Calculated properties

According to r2SCAN, Fe$_2$CoSi [Pmmm] has an interband ε$_2$ at 0.5 eV of 46, an interband ε$_2$ at 0.75 eV of 43, an interband ε$_2$ at 1 eV of 32, an interband ε$_2$ at 1.25 eV of 25, an interband ε$_2$ at 1.5 eV of 25 and an interband ε$_2$ at 2 eV of 22. According to r2SCAN, TaPt6Cu [P4/mmm] has a 5d-projected local density of states at the Fermi level per eV per tantalum atom of 0.36, a 5d-projected local density of states at the Fermi level per eV per platinum atom of 0.82 and a 3d-projected local density of states at the Fermi level per eV per copper atom of 0.44. At the r²SCAN+rVV10 level, Tl$_2$BeGeTe$_4$ [I-42m] shows a formation energy per atom of -0.28 eV atom⁻¹. According to r2SCAN, Hf$_3$Pd$_2$Al$_7$ [R-3m] has a C$_{11}$ of 262 GPa, a C$_{12}$ of 67.4 GPa, a C$_{13}$ of 79.7 GPa, a C$_{33}$ of 274 GPa, a C$_{44}$ of 83.9 GPa and a C$_{14}$ of -4.2 GPa. According to r2SCAN, SrYb(CN$_2$)Br$_2$ [Cm] has a theoretical energy gap of 0.87 eV. According to r2SCAN, Ti2Pd4Cu3 [C2/m] has a 3d-projected local density of states at the Fermi level per eV per titanium atom of 1.19, a 4d-projected local density of states at the Fermi level per eV per palladium atom of 0.19 and a 3d-projected local density of states at the Fermi level per eV per copper atom of 0.11. According to r²SCAN+rVV10, BaRh$_2$Bi$_2$ [P2$_1$/m] has a n(Ba 5p) per atom summed over filled states of 6.0, an occupied Ba 5p band center relative to the Fermi level of -13.52 eV, a n(Rh 4d) per atom summed over filled states of 8.6, an occupied Rh 4d band center relative to the Fermi level of -2.06 eV, a n(Bi 6s) per atom summed over filled states of 1.7 and an occupied Bi 6s band center relative to the Fermi level of -11.23 eV. At the r²SCAN shifted to the HSE06 gap level, Rb$_3$SrPb$_2$F$_9$ [P-3m1] shows a RI (long-wavelength limit) of 1.55, a clamped-ion dielectric permittivity ε(∞) of 2.42, a RI at 589 nm of 1.58, an optical birefringence (λ → ∞) of 0.003, a Δn at 589 nm of 0.005 and an Abbe value of 35. At the r²SCAN+rVV10 level, In(SH)Se [Cmc2$_1$] shows an electron effective mass parallel to the layers of 0.35 m_0, an electron DOS effective mass of 0.44 m_0, a N$_C$ (300 K) of 7.2e+18 per cm³, an energy distance from the lowest conduction band to the next of 0.05 eV, a m$_h$* of 0.65 m_0 and an in-plane hole mass of 0.44 m_0. According to r2SCAN, SrPd4As2 [Cmmm] has a width of the hyperbolic frequency range of 0.00 eV and a ⟨ε$_2$^inter⟩ (800–2500 nm) of 28. At the GW (G0W0 from r²SCAN) level, CdZn$_7$Se$_8$ [F-43m] shows a renormalisation factor Z at the valence-band maximum of 0.78, a renormalisation factor Z at the conduction-band minimum of 0.81 and a theoretical E$_{gap}$ with SO coupling of 2.35 eV. According to r²SCAN+rVV10, In$_3$SbTe$_2$ [Immm] has a Drude plasma frequency of 5.82 eV, a r.m.s. Fermi speed of 11.7 ×10⁵ m/s, a product of resistivity and mean free path of 17.3 ×10⁻¹⁶ Ω m², a lowest free-carrier plasma energy of 5.45 eV, a max. plasma freq. of 6.29 eV and a ρ$_{0λ}$ along the best axis of 14.8 ×10⁻¹⁶ Ω m². According to r2SCAN, CeNi$_4$Si [Cmmm] has a C$_{44}$ of 51.7 GPa, a C$_{55}$ of 96.4 GPa and a C$_{66}$ of 52.2 GPa. According to r2SCAN, WMo [Imma] has a theoretical E$_{gap}$ with SO coupling of 0.00 eV. According to r2SCAN, Sc2TiZnO [P4/mmm] has an interband ε$_2$ at 3 eV of 12 and an interband ε$_2$ at 5 eV of 6.9. At the r2SCAN level, VCoAs [Pnma] shows a theoretical energy gap of 0.23 eV.